- Ta4Ga2C (space group Pbam, #55): r²SCAN ρλ along the worst axis 51.3 ×10⁻¹⁶ Ω m²
- Mg4Pd5Sn (space group P4/mmm, #123): r²SCAN ρλ along the worst axis 13.5 ×10⁻¹⁶ Ω m²
- EuCrH5 (space group Pnma, #62): r²SCAN ρλ along the worst axis 341 ×10⁻¹⁶ Ω m², spin polarisation of the current -43 %
- Cu5AgZn6 (space group Cmmm, #65): r²SCAN ρλ along the worst axis 8.66 ×10⁻¹⁶ Ω m²
- CaCoPtGe2 (space group I-4m2, #119): r²SCAN ρλ along the worst axis 22.4 ×10⁻¹⁶ Ω m²
- LaMg11Pt (space group C2/m, #12): r²SCAN ρλ along the worst axis 19.5 ×10⁻¹⁶ Ω m²
- Th7Ir3 (space group P63mc, #186): r²SCAN ρλ along the worst axis 29.1 ×10⁻¹⁶ Ω m²
- Sc6Pd5Ge (space group Immm, #71): r²SCAN ρλ along the worst axis 14.8 ×10⁻¹⁶ Ω m²
- Pt5Cu (space group C2/m, #12): r²SCAN ρλ along the worst axis 10.4 ×10⁻¹⁶ Ω m²
- Ag5AuSe4 (space group C2/m): r²SCAN ρλ along the worst axis 138 ×10⁻¹⁶ Ω m²
- SrAuIn (space group P-6m2, #187): r²SCAN ρλ along the worst axis 14.8 ×10⁻¹⁶ Ω m²
- VFe4Co (space group P4/mmm, #123): r²SCAN ρλ along the worst axis 12.8 ×10⁻¹⁶ Ω m², spin polarisation of the current 38 %
- La3Au3Zn8 (space group C2/m, #12): r²SCAN ρλ along the worst axis 32.1 ×10⁻¹⁶ Ω m²
- Y2Ir2Al3 (space group C2/m, #12): r²SCAN ρλ along the worst axis 23.1 ×10⁻¹⁶ Ω m²
- TiFeCo2 (space group P4/mmm, #123): r²SCAN ρλ along the worst axis 13.0 ×10⁻¹⁶ Ω m², spin polarisation of the current 48 %
- ZrTi4Ni2 (space group Cmmm, #65): r²SCAN ρλ along the worst axis 23.3 ×10⁻¹⁶ Ω m²
- Y3Cu4B4C3 (space group I4/mmm, #139): r²SCAN ρλ along the worst axis 39.1 ×10⁻¹⁶ Ω m²
- Pd8CuP2 (space group C2/m, #12): r²SCAN ρλ along the worst axis 17.5 ×10⁻¹⁶ Ω m²
- Sr2Pd3Zn4Al (space group P-4m2, #115): r²SCAN ρλ along the worst axis 21.1 ×10⁻¹⁶ Ω m²
- Nb5Pd4Si4 (space group I4/m, #87): r²SCAN ρλ along the worst axis 19.5 ×10⁻¹⁶ Ω m²
- Y5Ir3 (space group P63/mcm): r²SCAN ρλ along the worst axis 36.6 ×10⁻¹⁶ Ω m²
- La2Rh2Ge (space group C2/c): r²SCAN ρλ along the worst axis 27.8 ×10⁻¹⁶ Ω m²
- MnNi2CuN (space group P4/mmm): r²SCAN ρλ along the worst axis 31.6 ×10⁻¹⁶ Ω m²
- EuYbPd2Pb4 (space group Amm2, #38): r²SCAN ρλ along the worst axis 22.5 ×10⁻¹⁶ Ω m²
- Ca4AuAl (space group P21/m, #11): r²SCAN ρλ along the worst axis 39.7 ×10⁻¹⁶ Ω m²
- SrCa2Pd7Pt2 (space group R-3m, #166): r²SCAN ρλ along the worst axis 20.8 ×10⁻¹⁶ Ω m²
- Sr2MgPt4Ga3 (space group P-4m2): r²SCAN ρλ along the worst axis 25.0 ×10⁻¹⁶ Ω m²
- ScTiAs2 (space group R-3m, #166): r²SCAN ρλ along the worst axis 20.5 ×10⁻¹⁶ Ω m², spin polarisation of the current -23 %
- Na3NpV2Se6 (space group C2/m, #12): r²SCAN ρλ along the worst axis 192 ×10⁻¹⁶ Ω m², spin polarisation of the current 100 %
- Mg3Ag2Ga (space group P4/mmm, #123): r²SCAN ρλ along the worst axis 11.6 ×10⁻¹⁶ Ω m²
- GdRhIn2 (space group Cmcm, #63): r²SCAN ρλ along the worst axis 17.2 ×10⁻¹⁶ Ω m², spin polarisation of the current -1 %
- CeTiAsO2 (space group Cmcm, #63): r²SCAN ρλ along the worst axis 291 ×10⁻¹⁶ Ω m², spin polarisation of the current -61 %